Calculated properties

Tl2AgAuTe4 [I-42m]
functional: HSEsol
net spin moment: 0.0 μB per atom

KCuFeF<sub>6</sub> [P2<sub>1</sub>/c, #14]
functional: r2SCAN
heat of formation: -2.5 eV/atom

TlNiPO4 [Pna21], element: Ni
functional: PBEsol+U+V
average Hubbard interaction ⟨U⟩ by the linear-response (LR) method: 8.03 eV
metal–ligand Hubbard ⟨V⟩ (LR): 0.96 eV
d-projected weight at the valence-band maximum (VBM) within PBEsol+U+V: 3 %

FeNiB<sub>2</sub> [Pmmn, #59]
functional: r2SCAN
density: 7.10 g/cm³
crystal binding energy relative to isolated atoms: 5.68 eV/atom
DOS at the Fermi level: 0.384 per eV per atom

RbNaIn2Te4 [I422]
functional: HSE06
calculated smallest direct gap: 1.87 eV

Mn<sub>3</sub>Sb<sub>2</sub>O<sub>6</sub> [P1, #1]
functional: r²SCAN+U
density: 4.39 g/cm³

hexagonal perovskite cesium copper trichloride [P6<sub>1</sub>22, #178]
functional: r2SCAN
heat of formation: -1.4 eV/atom

magnesium indium sulfide (MgIn<sub>2</sub>S<sub>4</sub>) [Imma, #74]
functional: PBE
heat of formation: -0.8 eV/atom

LiCa<sub>3</sub>N<sub>5</sub> [R3m, #160], spin-restricted
functional: PBE
volume per atom: 14 Å3/atom

InIBr<sub>2</sub> [C2/m, #12]
functional: HSEsol
net spin moment: 0.0 μB per atom

Os<sub>4</sub>Al<sub>13</sub> [C2/m, #12]
functional: r2SCAN
density: 7.11 g/cm³
crystal binding energy relative to isolated atoms: 5.16 eV/atom
DOS at the Fermi level: 0.27 per eV per atom

Na<sub>2</sub>RuIrO<sub>6</sub> [R-3, #148]
functional: HSE06
HSE06 band gap: 1.65 eV

CsLuMnSe<sub>3</sub> [Cmcm, #63]
functional: r²SCAN+rVV10
volume per atom: 29 Å3/atom

ScTiPt<sub>2</sub> [Fm-3m, #225]
functional: PBE
density: 11.78 g/cm³
formation energy with respect to competing phases: 105 meV atom⁻¹
crystal binding energy relative to isolated atoms: 6.09 eV/atom
DOS at the Fermi level: 1.12 per eV per atom

hexagonal RbMnCl3 [P63/mmc]
functional: HSE06
calculated smallest direct gap: 5.50 eV

KZnN [P6<sub>3</sub>/mmc, #194]
functional: r2SCAN
density: 4.00 g/cm³
crystal binding energy relative to isolated atoms: 2.40 eV/atom